Task: estimate the r²SCAN result for dilute-limit Cu incorporation in ordered Hf0.75Ti0.25N [R-3m, rhombohedral].
Answer: solution energy of Cu 1.14 eV, enthalpy of dissolution per Cu atom at saturation 1.14 eV, volume change per Cu solute atom -1.4 Å³ and heat of solution at saturation minus that from the element 0.00 eV

Q: What does r²SCAN give for dilute-limit Cu incorporation in Ir2Si [Pnma, orthorhombic]?
A: The solution energy of Cu is 0.39 eV, the enthalpy of dissolution per Cu atom at saturation is 0.39 eV, the volume change per Cu solute atom is -1.4 Å³ and the heat of solution at saturation minus that from the element is 0.00 eV.

Task: estimate the r²SCAN result for dilute-limit Cu incorporation in Ir3Si2 [P-3m1, trigonal].
Answer: solution energy of Cu 0.75 eV, enthalpy of dissolution per Cu atom at saturation 0.75 eV, volume change per Cu solute atom -0.5 Å³ and heat of solution at saturation minus that from the element 0.00 eV

Task: estimate the r²SCAN result for dilute-limit Cu incorporation in Hf6C2N3 [P-31m, trigonal].
Answer: solution energy of Cu 1.42 eV, enthalpy of dissolution per Cu atom at saturation 1.96 eV, volume change per Cu solute atom 12.2 Å³ and heat of solution at saturation minus that from the element 0.54 eV

Q: What does r²SCAN give for dilute-limit Cu incorporation in Ta2WOs [Fm-3m, cubic]?
A: The solution energy of Cu is 0.37 eV, the enthalpy of dissolution per Cu atom at saturation is 0.37 eV, the volume change per Cu solute atom is -2.6 Å³ and the heat of solution at saturation minus that from the element is 0.00 eV.

Task: estimate the r²SCAN result for dilute-limit Cu incorporation in Zr4N [Cmce, orthorhombic].
Answer: solution energy of Cu 1.74 eV, enthalpy of dissolution per Cu atom at saturation 2.34 eV, volume change per Cu solute atom -8.7 Å³ and heat of solution at saturation minus that from the element 0.60 eV

Q: What does r²SCAN give for dilute-limit Cu incorporation in CoIr2 [Immm, orthorhombic]?
A: The solution energy of Cu is 0.32 eV, the enthalpy of dissolution per Cu atom at saturation is 0.32 eV, the volume change per Cu solute atom is 0.8 Å³ and the heat of solution at saturation minus that from the element is 0.00 eV.

Task: estimate the r²SCAN result for dilute-limit Cu incorporation in TiIrSi [Pnma, orthorhombic].
Answer: solution energy of Cu -0.04 eV, enthalpy of dissolution per Cu atom at saturation 0.06 eV, volume change per Cu solute atom -2.1 Å³ and heat of solution at saturation minus that from the element 0.10 eV

Task: estimate the r²SCAN result for dilute-limit Cu incorporation in MgNb2B6 [P6/mmm, hexagonal].
Answer: solution energy of Cu 1.47 eV, enthalpy of dissolution per Cu atom at saturation 1.62 eV, volume change per Cu solute atom -1.2 Å³ and heat of solution at saturation minus that from the element 0.15 eV

Q: What does r²SCAN give for a dilute Cu solute in Fe3Co [P4/mmm]?
A: The solution energy of Cu is 0.65 eV, the enthalpy of dissolution per Cu atom at saturation is 0.65 eV, the volume change per Cu solute atom is 1.3 Å³ and the heat of solution at saturation minus that from the element is 0.00 eV.

Task: estimate the r²SCAN result for dilute-limit Cu incorporation in Hf4TaN4 [I4/m, tetragonal].
Answer: solution energy of Cu 2.38 eV, enthalpy of dissolution per Cu atom at saturation 2.45 eV, volume change per Cu solute atom -0.6 Å³ and heat of solution at saturation minus that from the element 0.07 eV

Q: What does r²SCAN give for dilute-limit Cu incorporation in Ta5Nb2W5 [C2/m, monoclinic]?
A: The solution energy of Cu is 1.06 eV, the enthalpy of dissolution per Cu atom at saturation is 1.09 eV, the volume change per Cu solute atom is -3.0 Å³ and the heat of solution at saturation minus that from the element is 0.03 eV.